Formula	System	Functional	Remark	Result
bixbyite indium(III) oxide	vanadium-for-In substitution, charge 0, spin 1, on the In site with 6 O at a mean 2.19 Å, about C2 symmetry, nucleus: In with 6 O at 2.12 to 2.25 Å, 3.35 Å from the atom with the most spin, mean of 2 alike	hybrid DFT (HSE06)	-	e²Qq/h of ¹¹⁵In -107 MHz; quadrupole asymmetry parameter 0.85; spin-up minus spin-down electron count in the atom's Voronoi cell 0.003 electrons; PAW-sphere s spin population of the atom 0.003 electrons; p-orbital spin population in the atom's PAW sphere 0.001 electrons
4H-silicon carbide	defect pair of a Cl-for-C substitution and a Sc-for-Si substitution, 4H polytype, -2 charge state, C1 symmetry	PBEsol at r2SCAN's lattice	-	minimum Cl-Si bond distance at the defect site 2.186 Å
reaction CoH(PF<sub>3</sub>)<sub>4</sub>* → CoH(PF<sub>3</sub>)<sub>3</sub>* + PF<sub>3</sub>* on Si-terminated CoSi<sub>2</sub>(111) precovered with 2.7 N(CH<sub>3</sub>)<sub>2</sub> per nm²	simulation cell of 1.49 nm² in the surface plane	harmonic transition-state theory on r2SCAN+rVV10//rev-vdW-DF2	the same calculation in rev-vdW-DF2 missed its lab check on clean surfaces' barriers; may be too fast, as any rise to the separated fragments isn't counted	log10 k<sub>f</sub>(200 °C) in s⁻¹ -3.9; log10 k<sub>f</sub>(300 °C) in s⁻¹ -0.9; log10 k<sub>f</sub>(400 °C) in s⁻¹ 1.3; decadic logarithm of the reactive sticking coefficient at 300 °C in the absence of blocking by the layer -10.7
WF<sub>6</sub> on an unpassivated rutile GeO<sub>2</sub>(110) surface	not dissociated, surface concentration 0.93E14 cm-2	HSE06-D3//r2SCAN+rVV10	not checked against measurements; partly dissociated, with a bond stretched by over 18%; depends on the slab's thickness	adsorption energy, defined as E(adsorbate/surface) − E(surface) − E(free adsorbate) -0.87 eV
interstitial H in amorphous In-W-Zn-O with an In:W:Zn atomic ratio of 3:1:2	In–H–In bridge in charge state -1, bonds of 1.91 and 2.28 Å, min. H···O separation 2.73 Å	DFT (r2SCAN)	a learned potential made the glass; this method's wavenumbers just missed their lab check	highest harmonic vibrational frequency of H 1230 1/cm; Bader net charge on hydrogen -0.50 e
monoclinic gallium(III) oxide	Mo-for-Ga substitution, charge +1, spin 1, on the Ga site with 6 O at a mean 2.00 Å, about C1 symmetry, nucleus: Ga with 6 O at 1.92 to 2.12 Å, 3.12 Å from the atom with the most spin	hybrid DFT (HSE06)	the isotropic part lacks core polarization	isotropic hyperfine parameter a(⁶⁹Ga) 65.2 MHz; ⁶⁹Ga anisotropic hyperfine parameter b (A∥ = a + 2b) 1.39 MHz
vapor-phase oxidative addition (OA) step RhCl(PF3) + SiHCl3 → RhH(SiCl3)Cl(PF3)	-	ωB97X-D3(BJ)	-	entropy of reaction at 298 K and 1 bar -178.2 J/(mol K); ZPE contribution to the enthalpy of reaction 3.4 kJ mol⁻¹
aqueous conversion of [Ge(C2H3NO2)(OH)3]⁻ (trigonal bipyramidal, singlet, ligand bound by 1 O on N and 1 carbonyl O) to [Ge(C2H4NO2)(OH)4]⁻ (trigonal bipyramidal, singlet, ligand bound by 1 O on N, protonated at amide N)	balanced by liquid water; ligand, in any protonation state: acetohydroxamate	ωB97M-V/SMD//B3LYP-D4 with no outer waters	not checked against measurements	standard Gibbs free energy change at 25 °C 17.5 kJ mol⁻¹
rupture of the Sn–O linkage of SnF<sub>3</sub>–OSi(OH)<sub>3</sub> (a molecular model of tin silicate) on reaction with HF in water	3 extra explicit H2O, [etchant] = 1 M, incoming ligand coordinates to the metal first	PBE0-D3(BJ)/SMD//B3LYP-D4	this method missed its lab check; includes the metal's uptake of water; the metal may hold too few waters; forms with a further bridge, which can be much lower, were left out	product-complex free energy at 25 °C, referenced to the free reactants -115.3 kJ mol⁻¹
H-terminated Si(001)-(2×1) with nonrebonded SB steps	reaction SnH4(g) + H* → SnH3* + H2(g) (exchange with a surface group; the molecule's Sn atom gives one of its own H atoms to the leaving group, and takes the surface's) at a surface Si atom at a step's edge, 4.73 nm² slab cell	transition-state theory on HSE06-D3(BJ)//r2SCAN+rVV10	not checked against measurements	log10 of the reaction rate per free site in s⁻¹ from the gas at 1 Torr and 400 °C -8.8; log10 of the reaction rate per free site in s⁻¹ from the gas at 1 Torr and 600 °C -5.7; log10 of the reaction rate per free site in s⁻¹ from the gas at 1 Torr and 800 °C -3.7; log10 of the reaction rate per free site in s⁻¹ from the gas at 1 Torr and 1000 °C -2.3; base-10 logarithm of the rate constant (s⁻¹) at 400 °C, with the adsorbed state as the initial state -1.8; base-10 logarithm of the rate constant (s⁻¹) at 600 °C, with the adsorbed state as the initial state 1.7
orthorhombic tantalum(V) nitride	Ce-for-Ta substitution, at the 4c position, 6 × N at ⟨d⟩ = 2.08 Å	DD-RSH-CAM	this charge state isn't settled	Ce–N nearest-neighbour bond length for charge +3 2.25 Å; distance of the Ce atom from the lattice site, charge +3 0.27 Å; Ce–N nearest-neighbour bond length for charge -1 2.16 Å; distance of the Ce atom from the lattice site, charge -1 0.06 Å
a-InGaZnO<sub>4</sub> (6.9 OH/nm²)	band of the Al-O stretch of O bonded to Al and two Zn (one mode per cell) at the reacting site after the step O-H* + O-AlCl2* → (O)2AlCl* + HCl (earlier: AlCl3 monomer binds at O-H and loses Cl as HCl), lateral cell size 1.2 nm²	r2SCAN+rVV10	not checked against measurements; one small patch, and a learned potential made the glass; other bonds also changed, which the equation doesn't show; the product may have lower forms	IR intensity per cell with the field normal to the surface 15 km/mol